formula & space group & theory & average Bader volume per Cs atom [Å³] & average Bader volume per Ag atom [Å³] & average Bader volume per F atom [Å³] \\
\hline
AgCs2F8 & C2/m, No. 12 & r²SCAN & 36.4 & 9.9 & 15.9 \\